First-principles data

1. Cd3Se3TeZn (space group Cm): DFT-LDA (remark: doubtful: it includes the strain energy of another functional's geometry) E_f -0.48 eV/atom
2. ordered Al0.25In0.75Se (space group Cm): rev-vdW-DF2 E_f -0.54 eV/atom
3. CGeSi7Sn (space group Cm): r2SCAN+SOC (remark: doubtful: it includes the strain energy of another functional's geometry) E_f 0.20 eV/atom
4. Ta5NbCd4 (space group Cmmm): GGA-PBEsol E_f 0.16 eV/atom
5. Zr10Ga3Bi3 (space group P-62m): HSE E_f -0.57 eV/atom
6. NbSe2IBr (space group P-1), sheet, 1 layer: r2SCAN+rVV10 E_f -0.87 eV/atom
7. C2FSc4 (space group R-3m): HSE (remark: doubtful: it includes the strain energy of another functional's geometry) E_f -1.26 eV/atom
8. Mo4RuRh7Co4 (space group Fmm2): r²SCAN (remark: doubtful: it includes the strain energy of another functional's geometry) E_f -0.02 eV/atom
9. Br6Li2MnTl (space group P-1): PET-OMat-S (machine-learned potential) E_f -1.20 eV/atom
10. ordered In0.5Al0.5S (space group I4/mcm): DFT-LDA E_f -1.00 eV/atom
11. Ag3Ca3PSb2 (space group P-62m): r²SCAN E_f -0.79 eV/atom
12. AlLa3Sn2Tl3 (space group Cm): TM E_f -0.53 eV/atom
13. GaIr2MoRh4 (space group P4/mmm): HSE E_f -0.41 eV/atom
14. orthorhombic PdS2 (space group Pbca): rev-vdW-DF2 E_f -0.39 eV/atom [experimental value: formation enthalpy = -18.7 kcal/mol, or -0.27 eV/atom (298 K)]
15. BiBrCaTe2 (space group C2/m): r²SCAN E_f -1.17 eV/atom
16. MgAs2 (space group Pna21): MACE-MPA-0 (machine-learned potential) E_f -0.29 eV/atom
17. CaCl2I4RbV (space group C2): r²SCAN E_f -1.68 eV/atom
18. HfGeSe4 (space group I41/a): PET-MAD-S 1.6 (machine-learned potential) E_f -0.70 eV/atom
19. AlO3Ti (space group Pnma): SevenNet-0 (machine-learned potential) E_f -2.85 eV/atom
20. AgAuGe2La (space group I-4m2): r2SCAN+rVV10 E_f -0.60 eV/atom
21. Sc2In3 (space group P4/m): GGA-PBEsol E_f -0.45 eV/atom
22. TiGeTe4 (space group Cmc21): SevenNet-0+D3(BJ) (machine-learned potential) E_f -0.41 eV/atom
23. Cd4Mg2S2Se3Te (space group Cm): PET-OMAD-S (machine-learned potential) E_f -0.75 eV/atom
24. scandium niobate (space group I41/a): DFT-LDA (remark: doubtful: it includes the strain energy of another functional's geometry) E_f -3.47 eV/atom
25. Co3Mg2Ru5Zr6 (space group Pm): r²SCAN E_f -0.46 eV/atom
26. Mg5Au3 (space group I4/mcm): HSE (remark: doubtful: it includes the strain energy of another functional's geometry) E_f -0.52 eV/atom
27. GeRuTa (space group P-6m2): r2SCAN+rVV10 (remark: doubtful: it includes the strain energy of another functional's geometry) E_f -0.37 eV/atom
28. Au4Ag2Li3 (space group C2/m): DFT-LDA (remark: doubtful: it includes the strain energy of another functional's geometry) E_f -0.35 eV/atom
29. zirconium ditelluride (space group R-3m), 2D form, 1 layer: r2SCAN+D3(BJ)-ATM+SOC (remark: doubtful: it includes the strain energy of another functional's geometry) E_f -0.97 eV/atom
30. GeO3Sn (space group P21/c): rVV10 E_f -1.57 eV/atom
31. HfN7V3Zr3 (space group R3m): r²SCAN E_f -1.53 eV/atom
32. Zn3Cd3B2P2O14 (space group P1): GGA-PBEsol E_f -1.91 eV/atom